## Y4CS3(1 0 0) (I4/mmm), 13.4 Å slab
HSE results
calculated energy gap: 0.0 eV

## BaHOBr (Pnma), I substituting for Br, 1 in 8
HSE results
a-axis lattice constant: 7.663 angstrom
lattice parameter b: 4.401 angstrom
length of lattice vector c: 10.85 angstrom
mean distance between the dopant and its 2 nearest neighbours: 2.929 angstrom
change in cell volume per atom: 1.980 %

## Sc4CuC2Sb (P-6m2), Ga_Sb, on 1 of 4 sublattice sites
r²SCAN results
substitution energy: 0.3 eV

## CaPd4Al6 (P-6m2), neutral V_Al (12-fold site), supercell size: 33 atoms
GGA-PBEsol results
near-Fermi-level density of states (DOS, window half-width ≈ 0.4 eV): 0.389 states/eV per atom